Calculations on orthorhombic La2Ni3Pd4 in Fmmm with r²SCAN yield a volume of 17 Å³/atom. With HSE06, we obtain for a neutral In interstitial (In_{i}) in hexagonal Mo3InS3 in P6_3/m (28-atom cell, from the pure elements) (remark: doubtful: it includes the strain energy of another functional's geometry) a formation energy of 1.1 eV. Calculations on Ag replacing In (Ag_{In}) in hexagonal CaIn2 in P6_3/mmc (8.33% Ag) with r²SCAN yield a density of states within about 0.4 eV of the Fermi level of 0.282 states/eV per atom. With HSE06, we obtain for a (11-20)-oriented surface of rhombohedral MgSc2Pd4Sn in R-3m (9.1 Å film) a calculated band gap of 0.0 eV.